According to AM05, tetragonal Zn2PdTa2Zr (I4mm, tetragonal) has an electronic density of states near the Fermi level (within about 0.4 eV) of 0.851 states/eV per atom.
According to PBEsol, tetragonal RhMnHf2 (P4/mmm, tetragonal) has an electronic density of states near the Fermi level (within about 0.2 eV) of 0.302 states/eV per atom and an average Fermi velocity of 3.867 10⁵ m/s.
According to LDA, cubic MoAs2 (Pa-3, cubic) has an electronic density of states near the Fermi level (within about 0.4 eV) of 0.980 states/eV per atom, a near-E_F spin polarization of 25.57 % and a maximum spin magnetic moment on a single atom of 1.290 μB.
At the PBEsol+DMFT level, hexagonal Ru3Ta (P63/mmc, hexagonal) shows a largest local d moment surviving at long times in the paramagnet of 0.115 μB, a maximum equal-time d-shell moment of 1.537 μB and a mass enhancement factor of 1.167.